| Formula | Space group | Method | Remark | E_form [eV/atom] |
|---|---|---|---|---|
| trigonal InHgCsF₆ | P312, #149 | r²SCAN | - | -2.47 |
| ScGa2 | P6/mmm | PBEsol | - | -0.61 |
| triclinic KSeO₄ | P1̄, #2 | PBEsol | - | -0.99 |
| tetragonal Al₄FeSc₂Si₂ | I4/mmm, #139 | RPA@r2SCAN | - | -0.47 |
| rhombohedral GaNiRu₂Hf₄ | R3̄m, #166 | SevenNet-0 (machine-learned potential) | - | -0.60 |
| orthorhombic Al₄FeLa | Pmma, #51 | HSE06 | doubtful: it includes the strain energy of another functional's geometry | -0.27 |
| SrPbHfNbO6 | P4/nmm | PBEsol | - | -2.77 |
| monoclinic NbTaSe₅ | Pm, #6 | r²SCAN | - | -0.50 |
| LuSiO | R-3m | optB88-vdW | - | -2.33 |
| Ca2Al3Ga5 | Pm | HSE06 | doubtful: it includes the strain energy of another functional's geometry | -0.34 |
| cubic PdCr₃ | Pm3̄n, #223 | r²SCAN | - | 0.48 |
| trigonal Ge₂CdS₂Te | P3̄m1, #164 | PBEsol | - | -0.26 |
| tetragonal Fe₂UGe₂ | I4/mmm, #139 | rVV10 | - | -0.24 |
| orthorhombic Ga₆ScY₅La₃ | F222, #22 | SG4 | doubtful: it includes the strain energy of another functional's geometry | -0.46 |
| tetragonal In₂Zn₅Se₈ | I4̄m2, #119 | GAM | doubtful: it includes the strain energy of another functional's geometry | -0.48 |
| Hg3ZnS2Te2 | P3m1 | LDA | - | -0.27 |